PET-OMat-S (machine-learned potential) gives a substitutional Nb impurity at the Hf site (Nb(Hf)) in hafnium dioxide (HfO2) in P4_2/nmc, no. 137 (1 in 8) a ΔE_sub of 3.93 eV.

r2SCAN meta-GGA predicts that a substitutional Na impurity at the K site (Na(K)) in K2SbNbO6 in Pmm2, no. 25 (1 in 8) has a ΔE_sub of 0.25 eV.

DFT-LDA predicts that Pb substituting for As (site 2 of 2) in TiP-type ZrAs in P63/mmc (1 in 16) (remark: doubtful: it includes the strain energy of another functional's geometry) has a ΔE_sub of 2.11 eV.

DFT (PBEsol) predicts that a substitutional Pb impurity at the Al site (Pb(Al)) (site 2 of 2) in Al2Ga3InN6 in Pm, no. 6 (1 in 4) has a ΔE_sub of 5.71 eV.

MACE-MPA-0 (machine-learned potential) predicts that Cd substituting for Ga in Zr3Nb2Ga3 in P63/mcm (1 in 12) has a ΔE_sub of 1.87 eV.

r2SCAN+SOC gives Al substituting for Si (site 1 of 3) in SnSi3Ge4 in Cm (1 in 12) (remark: doubtful: it includes the strain energy of another functional's geometry) a ΔE_sub of 0.18 eV.

DFT (PBE) gives a substitutional Al impurity at the Si site (Al(Si)) (site 2 of 4) in silicon dioxide (SiO2) in P1, no. 1 (1 in 8) (remark: doubtful: it includes the strain energy of another functional's geometry) a ΔE_sub of 2.06 eV.

r2SCAN meta-GGA predicts that a substitutional S impurity at the N site (S(N)) in Ti2CN in Pmmn, no. 59 (1 in 8) has a ΔE_sub of 2.44 eV.

DFT (PBEsol) gives a substitutional Ga impurity at the Zn site (Ga(Zn)) in InZnNiLu in F-43m, no. 216 (1 in 8) a ΔE_sub of -0.05 eV.

DFT (PBE) predicts that a substitutional P impurity at the Te site (P(Te)) in rock-salt lead(II) telluride (1 in 16) (remark: doubtful) has a ΔE_sub of 1.58 eV.

MACE-MPA-0 (machine-learned potential) predicts that a substitutional Cl impurity at the N site (Cl(N)) (site 2 of 4) in ZrHf5N6 in P2/m, no. 10 (1 in 12) has a ΔE_sub of 4.62 eV.

DFT (PBE) predicts that a substitutional Si impurity at the Al site (Si(Al)) in Al3CuHf2 in R-3m, no. 166 (1 in 12) has a ΔE_sub of -0.25 eV.

SevenNet-0 (machine-learned potential) predicts that a substitutional F impurity at the O site (F(O)) (next to 3 Cu and 1 Zn) in ZnCuO2 in P3m1, no. 156 (1 in 18) has a ΔE_sub of -1.64 eV.

r2SCAN+D3(BJ) gives a substitutional Cl impurity at the S site (Cl(S)) (next to 1 Nb and 2 W) in a sheet of W2NbS6 (1 in 30) (remark: doubtful: it includes the strain energy of another functional's geometry) a ΔE_sub of -0.35 eV.

MACE-MPA-0+D3(BJ) (machine-learned potential) gives a substitutional Re impurity at the Mo site (Re(Mo)) (site 1 of 3) in Mo2S3Se in P-6m2, no. 187 (1 in 12) a ΔE_sub of 1.33 eV.

MACE-MPA-0 (machine-learned potential) gives a substitutional Nb atom (Nb(Co)) in face-centered cubic cobalt metal (1 in 27) a ΔE_sub of 0.39 eV.